Computed values

Compound; Space group; System; Functional; Remark; Result
In2Sc3Ga2N7; I4mm; -; PBEsol; -; mean atomic volume 11.2 Å3/atom
WMoTe₄; Amm2; -; r2SCAN+rVV10; doubtful; electron effective mass m* 0.53 m0
Fe₄Ni₅; I4/m; at 5 GPa; PBEsol; -; magnetization M 1.47 μ_B/atom
tungsten mononitride; P6₃/mmc; -; AM05; -; D(E) averaged from about 0.2 eV below to about 0.2 eV above EF 0.502 states/eV per atom